Calculated properties

- Sr6Ga9Al13Zn2 (space group P1, no. 1), small pair separation: HSE06 mean density of states in a window of roughly ±0.4 eV centred on E_F 0.203 states/eV per atom
- Zr3Ti3CoSeS (space group P-6): LAK mean density of states in a window of roughly ±0.4 eV centred on E_F 0.706 states/eV per atom
- ZrTi3N4 (space group Cmmm), O substituting for N (next to 5 Ti and 1 Zr), 12.5% O: r²SCAN mean density of states in a window of roughly ±0.4 eV centred on E_F 0.371 states/eV per atom
- Au7Al3 (space group P6_3mc, no. 186): HSE06 mean density of states in a window of roughly ±0.4 eV centred on E_F 0.237 states/eV per atom
- TaNb6C3N4 (space group Cm, no. 8), O atom occupying a N lattice site (site 4 of 4), 1 out of 12: vdW-DF-cx mean density of states in a window of roughly ±0.4 eV centred on E_F 0.456 states/eV per atom
- LaCu2GeSi (space group I4mm, no. 107), As atom occupying a Si lattice site, 1 out of 5: GGA-PBEsol mean density of states in a window of roughly ±0.4 eV centred on E_F 0.250 states/eV per atom
- Sc3GeS2 (space group P-3m1, no. 164), Bi atom occupying a Ge lattice site, 1 out of 4: HISS mean density of states in a window of roughly ±0.4 eV centred on E_F 0.286 states/eV per atom
- ordered Ti5Ge1.5Si1.5 (space group Amm2, no. 38), Sb atom occupying a Si lattice site (site 2 of 2), 1 out of 6: GGA-PBEsol mean density of states in a window of roughly ±0.4 eV centred on E_F 0.752 states/eV per atom
- Hf2MoN3 (space group P-6m2, no. 187), neutral N vacancy (site 2 of 3), 48-atom host supercell: GGA-PBEsol mean density of states in a window of roughly ±0.4 eV centred on E_F 0.499 states/eV per atom
- Ta3W4N7 (space group P-6m2): LDA mean density of states in a window of roughly ±0.4 eV centred on E_F 0.415 states/eV per atom
- Ru4SeCl9Br2 (space group P1), middle pair: r2SCAN+D3(BJ)-ATM mean density of states in a window of roughly ±0.4 eV centred on E_F 0.620 states/eV per atom
- Y6As2PTe3 (space group P-1, no. 2), neutral Y vacancy (next to 2 As, 1 P and 3 Te), 36-atom host supercell: HISS mean density of states in a window of roughly ±0.4 eV centred on E_F 0.271 states/eV per atom